crystal	symmetry	case	theory	remark	result
V₂Zn₂Ga	Cmcm	-	r²SCAN	The state that began with all its spins parallel has lost its moments, and lies 20 meV per spin above this order in r2SCAN, which is far less than parallel spins do in the model. So its spins don't follow the model, and none of these values can be relied on	min. magnon speed 98 km s⁻¹
MnP₂S₆	C2	-	r2SCAN+rVV10	-	RMS atomic displacement (S, a axis, 298 K) 0.101 Å; root-mean-square displacement of sulfur atoms along b at 298 K 0.102 Å; u_rms,∥c(S, 298 K) 0.122 Å
Hf₂Cr₃Ir	P6₃/mmc	-	r2SCAN+SOC	-	orbital magnetic moment of hafnium with spins along c -0.026 μB; orbital moment μL of Ir with magnetisation parallel to [210] -0.015 μB
3R-tungsten disulphide	-	point defect Hᵢ	HSE	-	(0/+) thermodynamic transition level above the valence band edge 1.21 eV; (0/+) thermodynamic transition level below the conduction band edge 0.40 eV; (-/0) thermodynamic transition level above the valence band edge 1.36 eV; (-/0) thermodynamic transition level below the conduction band edge 0.25 eV
Mn₂AuC	P6₃/mmc	-	r²SCAN	-	Au-site Vzz -16.2 ×10²¹ V/m²; asymmetry parameter of the electric field gradient at Au 0.00
La₃AuO₆	P2/m	calculated at 300 K	r²SCAN	-	median phonon group velocity (heat-carrying modes, κ_max direction) 2.0 km s⁻¹; median τph (heat carriers, highest-κ direction) 3.1 ps
TiTaSbO6	P-1	-	r²SCAN	-	m_pol (holes) 3.3 mₑ
Mn₂Ni₉Ga	P4/mmm	-	r2SCAN+SOC	-	magnetocrystalline anisotropy K -0.12 MJ/m³; MCA energy -0.0096 meV per magnetic atom
Mg₂ZnSe₂S	Cmc2₁	-	r²SCAN	signs depend on the cell's orientation	r33 Pockels coefficient -0.02 pm/V
CsYb₃Se₄	P6₃/mmc	-	r2SCAN+rVV10	-	average Bader volume of Cs 36.3 Å^3; average Bader volume of Yb 16.3 Å^3; average Bader volume of Se 35.2 Å^3
BiTa₇O₁₉	P6̄c2	point defect Ni_Ta, Wyckoff 2c, x = 1/3, y = 2/3, z = 0, under growth conditions that most favour this defect	r2SCAN with HSE06 band edges	further charges may be stable	defect formation energy of the +2 charge state for EF at the valence band edge 1.86 eV
Ca4GeSi	R-3m	holes	HSE06+SOC	-	Seebeck coefficient at 600 K and a carrier concentration of 1e+18 cm⁻³ 874 μV/K; Seebeck coefficient at 600 K and a carrier concentration of 1e+19 cm⁻³ 694 μV/K; Seebeck coefficient at 600 K and a carrier concentration of 1e+20 cm⁻³ 496 μV/K; Seebeck coefficient at 600 K and a carrier concentration of 1e+21 cm⁻³ 298 μV/K
FeCoAlSi	F4̄3m	-	r2SCAN+SOC	-	orbital magnetic moment of iron with spins along c 0.007 μB; orbital magnetic moment of cobalt with spins along c 0.009 μB; μ_orb of Fe (spins ∥ a) 0.013 μB; μ_orb of Co (spins ∥ a) 0.011 μB
MnIrPt₆	C2/m	193Ir Mössbauer resonance	r²SCAN	-	quadrupolar splitting for Ir -0.48 mm/s; Ir-site Vzz -2.95 ×10²¹ V/m²; asymmetry parameter of the electric field gradient at Ir 0.53
arsenic(III) selenide (As₂Se₃)	P3̄m1	-	r2SCAN+SOC	The undoped crystal's own electrons and holes change the coefficient by 10 μV/K or more up to 10¹⁸ per cm³ at 600 K and up to 10¹⁹ at 900 K, and the second set's often at heavier doping and lower temperature too. Those values, of which some even have their sign reversed, hang on the gap, and on giving electrons and holes the same relaxation time. r2SCAN usually makes a gap too narrow. HSE06 gives these bands a gap of 0.83 eV	undoped a-axis Seebeck coefficient at 300 K -622 μV/K; thermoelectric power of the undoped crystal parallel to the c axis at 300 K 349 μV/K
dolomite-type barium titanium borate	-	point defect Tiᵢ	HSE	The perfect crystal gains by a distortion that a defect or a carrier set off in another calculation, so it is probably unstable at 0 K, and these numbers are for the undistorted form	(2+/3+) thermodynamic transition level above the valence band edge 3.21 eV; (2+/3+) thermodynamic transition level below the conduction band edge 1.03 eV